First-principles data

With PBEsol, we obtain for CoNi3Pd2 in P2/m, No. 10 a lowest optical phonon at the zone centre (negative if imaginary) of 77.18 cm⁻¹.

Calculations on Au2Ga2SSe3 in C2, No. 5 with SevenNet-0 (machine-learned potential) yield a lowest optical phonon at the zone centre (negative if imaginary) of 23.19 cm⁻¹.

Calculations on marcasite osmium dinitride with HSEsol yield a lowest optical phonon at the zone centre (negative if imaginary) of 183.6 cm⁻¹.

Calculations on Co4Si in I4/m, No. 87 with MACE-MPA-0 (machine-learned potential) yield a lowest optical phonon at the zone centre (negative if imaginary) of 169.1 cm⁻¹.

With PBEsol, we obtain for In5AlAs6 in P3m1, No. 156 (-2.25% [1-100] uniaxial strain) a lowest optical phonon at the zone centre (negative if imaginary) of 27.30 cm⁻¹.

Calculations on Ga3AlP2Sb2 in Cmm2 (+1.5% uniaxial strain along [001]) with PBEsol yield a lowest optical phonon at the zone centre (negative if imaginary) of 60.32 cm⁻¹.

Calculations on LaAuGa2 in R-3m, No. 166 ((0001) plane strained biaxially by +3%, remaining dimensions unchanged) with PBEsol yield a lowest optical phonon at the zone centre (negative if imaginary) of 64.70 cm⁻¹.

With r2SCAN, we obtain for MnHfN2 in P3m1, No. 156 (at the lattice parameters of ZnHfN2) a lowest optical phonon at the zone centre (negative if imaginary) of 105.9 cm⁻¹.

With PBEsol, we obtain for AlB2P2As in I-4m2 (+1.5% biaxial strain in the (100) plane) a lowest optical phonon at the zone centre (negative if imaginary) of 146.0 cm⁻¹, a mean lattice thermal conductivity at 300 K of 103.3 W/(m K), a lattice thermal conductivity across the c axis at 300 K of 122.7 W/(m K) and a mean lattice thermal conductivity at 300 K with a single isotope of each element of 105.4 W/(m K).

Calculations on In6NP4As in P3m1, No. 156 with PBEsol yield a lowest optical phonon at the zone centre (negative if imaginary) of 30.50 cm⁻¹.

Calculations on SiGe4C in P3m1, No. 156 (uniaxial strain ∥ [1-100]: +2.25%, transverse dimensions constant) with GFN1-xTB (tight binding) yield a lowest optical phonon at the zone centre (negative if imaginary) of 48.11 cm⁻¹.

Calculations on α-cristobalite silicon(IV) oxide (+1% [001] uniaxial strain) with r2SCAN yield a lowest optical phonon at the zone centre (negative if imaginary) of 43.13 cm⁻¹.

Calculations on BaCu2Si in Pmmn with SevenNet-l3i5 (machine-learned potential) yield a lowest optical phonon at the zone centre (negative if imaginary) of 42.27 cm⁻¹.

Calculations on BeZn4Se2Te3 in Cm, No. 8 with PBEsol yield a lowest optical phonon at the zone centre (negative if imaginary) of 46.61 cm⁻¹.

Calculations on Cu2CdSiSSe3 in Cm (+1.6% uniaxial strain along [100]) with PET-MAD-S 1.6+D3(BJ) (machine-learned potential) yield a lowest optical phonon at the zone centre (negative if imaginary) of 43.45 cm⁻¹.

Calculations on NbCrCo in Imma, No. 74 (at p = 6 GPa) with PET-OMat-S (machine-learned potential) yield a lowest optical phonon at the zone centre (negative if imaginary) of 127.4 cm⁻¹.